First-principles data

r2SCAN run on MAB phase Mn2AlB2 (Cmmm), (110) face, Mn-terminated, with B beneath finished: surface energy γ = 2.65 J/m²
r2SCAN run on Cu2ZnSnSeS3 (P1), (11-1) surface, ending in SnS2 over Cu, from the bulk band edges finished: conduction band minimum below the vacuum level = 4.89 eV
r²SCAN+rVV10 with HSE06 band edges run on kesterite Ag2ZnSnTe4, Sm on Ag's site, site 2c at 0 0.5 0.25 (remark: further charges may be stable; 4f levels left out) finished: ε(2+/0) − Ev = 0.56 eV, Ec − ε(2+/0) = 0.32 eV
HSE06 run on corundum (Al2O3), (C_Al + C_Al) complex (remark: C_Al–C_Al(-4) may not be converged) finished: metastable ε(3-/4-) − Ev = 5.90 eV, metastable Ec − ε(3-/4-) = 2.20 eV, metastable ε(4-/5-) − Ev = 7.75 eV, metastable Ec − ε(4-/5-) = 0.36 eV